Task: estimate the r2SCAN+rVV10 result for gaseous AlF2Br.
Answer: dimer formation energy from two monomers per dimer, negative if bound -2.16 eV

Task: estimate the RPBE//r2SCAN+rVV10 result for gaseous GaF(CH3)2 (remark: only r2SCAN+rVV10 has a lab check's verdict).
Answer: dimer formation energy from two monomers per dimer, negative if bound -1.07 eV

Q: What does HSE06-D3(BJ)//r2SCAN+rVV10 give for gaseous InFBr2 (remark: only r2SCAN+rVV10 has a lab check's verdict)?
A: The dimer formation energy from two monomers per dimer, negative if bound is -1.93 eV.